Zr2CrFe3 (space group R-3m)
functional: PBEsol+SOC
remark: not the ground state
density of states within about 0.2 eV of the Fermi level: 1.212 states/eV per atom
largest orbital moment on one atom, in size: 0.047 μB

CaY2SnO6 (space group R3)
functional: r²SCAN+D3(BJ)
static permittivity: 12

Ga4InAs3NSb (space group No. 8)
functional: PET-OMAD-S (machine-learned potential)
shear modulus (Hill average): 35.66 GPa
Young's modulus (Hill average): 91.14 GPa
highest zone-centre vibration of the computed cell: 538.7 cm⁻¹
energy of mixing from InGa4As4Sb and InGa4N4Sb in the Cm structure: 43.69 meV/atom
Poisson's ratio (Hill average): 0.278
Vickers hardness (empirical estimate): 5.384 GPa

PtNi3Al4 (space group Im-3m)
functional: r²SCAN
lattice constant a: 5.851 Å
density: 7.945 g/cm³
mean distance to the nearest neighbour: 2.533 Å

SnAuLa (space group No. 186), biaxial ε∥ = -1%, (0001) plane
functional: r²SCAN+D3(BJ)
volume: 26 Å³ per atom

MgSr4AsP7 (space group No. 8)
functional: PBEsol
remark: doubtful
hole mass (harmonic mean over directions): 0.812 m_e

HfGa2MgO6 (space group No. 146), -1.2% strain applied along the [11-20] axis
functional: r²SCAN+D3(BJ)-ATM
mean electronic relative permittivity: 3.929
long-wavelength refractive index (mean over directions): 1.982

VLiNa2S2Se2 (space group No. 3)
functional: PBEsol
bulk modulus: 9 GPa

Ni5Ge (space group Cmmm), on the lattice of Ni5Si
functional: MACE-MPA-0 (machine-learned potential)
lowest optical phonon at the zone centre (negative if imaginary): 158.0 cm⁻¹

AuIrO2 (space group P63/mmc)
functional: r²SCAN
volume: 13 Å³ per atom

ordered Hg0.75Zn0.25Se0.25Te0.75 (space group No. 25), biaxially strained by +2.4% in the (001) plane, cell otherwise fixed
functional: Stillinger-Weber (force field)
energy relative to the unstrained cell: 11.15 meV/atom
mean in-plane stress, positive in tension: 2.312 GPa

Ti3GaB (space group Pm-3m)
functional: HSE06
volume: 15 Å³ per atom

Pt3Rh (space group Pm-3m)
functional: WC
calculated band gap: 0.0 eV

Hg3PbTeSe3 (space group No. 8), in the unit cell of CdHg3TeSe3
functional: PBEsol
lowest optical phonon at the zone centre (negative if imaginary): 23.54 cm⁻¹

SnNiF6 (space group No. 148), at 5 GPa
functional: PBEsol+U
calculated band gap: 3.1 eV

InAuHf (space group No. 216)
functional: PBEsol
remark: doubtful: two programs disagree under PBEsol
hole mass (harmonic mean over directions): 0.723 m_e